DFT results

r²SCAN+rVV10 predicts that KCdRuCl6 (space group #149) has a dNN(Ru–Cl) of 2.37 angstrom, a dNN(Cd–Cl) of 2.63 angstrom and a dNN(K–Cl) of 3.06 angstrom.
r²SCAN+rVV10 gives KNa2Sn2I7 (space group #44) a dNN(Sn–I) of 2.99 angstrom, a dNN(Na–I) of 3.14 angstrom and a dNN(K–I) of 3.70 angstrom.
r2SCAN predicts that Pt6Ga8Si (space group #148) has a dNN(Pt–Si) of 2.51 angstrom and a dNN(Pt–Ga) of 2.52 angstrom.
r²SCAN+U predicts that Cs3TlNi2F9 (space group #164) has a dNN(Ni–F) of 2.01 angstrom, a dNN(Tl–F) of 2.41 angstrom and a dNN(Cs–F) of 3.04 angstrom.